LDA predicts that Pbca-HfO2 (antipolar orthorhombic polymorph) (polar-phase (011) in-plane lattice, ε∥ = +3%, this phase in its lowest-energy epitaxial orientation) (remark: not checked against measurements) has an energy relative to the polar o-phase (Pca2_1) film of -2.3 meV per formula unit.

LDA gives charge-compensated Y-doped tetragonal Hf0.5Zr0.5O2 (P42/nmc) with Y on 6.25% of cation sites and vacancies on 1.56% of O sites (epitaxial constraint: polar phase (111), biaxial strain +2%, orientation of lowest energy for this phase, 1 SQS, Hf15Zr15Y2O63) (remark: the same calculation in r2SCAN+rVV10 missed its lab check; the tetragonal cell is distorted, and is tetragonal only on average) an energy relative to the polar o-phase (Pca2_1) film of -4.8 meV per formula unit.

r2SCAN+rVV10 predicts that Pbca-ZrO2 (antipolar orthorhombic polymorph) (polar-phase (111) in-plane lattice, ε∥ = -1%, this phase in its lowest-energy epitaxial orientation) (remark: not checked against measurements) has an energy relative to the polar o-phase (Pca2_1) film of -17.1 meV per formula unit.

r2SCAN+rVV10 gives Ti-substituted Pbca ZrO2 (antipolar orthorhombic), Ti/(all cations) = 6.25% (epitaxial constraint: polar phase (001), biaxial strain +1%, orientation of lowest energy for this phase, 1 SQS, Zr30Ti2O64) (remark: not checked against measurements) an energy relative to the polar o-phase (Pca2_1) film of -9.0 meV per formula unit.

PBEsol predicts that ZrO2 + 3.12 at.% Ba (cation basis), orthorhombic Pbca, antipolar, with 1.56% of O sites empty to balance the dopant charge (epitaxial constraint: polar phase (001), biaxial strain -2%, orientation of lowest energy for this phase, 1 SQS, Zr31BaO63) (remark: not checked against measurements) has an energy relative to the polar o-phase (Pca2_1) film of -39.3 meV per formula unit.

LDA gives the polar Pca2₁ phase of HfO2 with 3.12 cat.% Ca and compensating vacancies on 1.56% of O sites (epitaxial constraint: polar phase (111), biaxial strain +1%, orientation of lowest energy for this phase, 1 SQS, Hf31CaO63) (remark: not checked against measurements) an energy relative to the polar o-phase (Pca2_1) film of 0.0 meV per formula unit.

r2SCAN+rVV10 predicts that Hf0.5Zr0.5O2 + 3.12 at.% Mg (cation basis), orthorhombic Pbca, antipolar, with 1.56% of O sites empty to balance the dopant charge (epitaxial constraint: polar phase (111), biaxial strain -3%, orientation of lowest energy for this phase, 1 SQS, Zr16Hf15MgO63) (remark: not checked against measurements) has an energy relative to the polar o-phase (Pca2_1) film of -24.0 meV per formula unit.

LDA gives Hf0.5Zr0.5O2:La (6.25 cat%) in the monoclinic P21/c phase with compensating V_O on 1.56% of sites (epitaxial constraint: polar phase (001), biaxial strain +3%, orientation of lowest energy for this phase, 1 SQS, Hf15Zr15La2O63) (remark: not checked against measurements) an energy relative to the polar o-phase (Pca2_1) film of -76.8 meV per formula unit.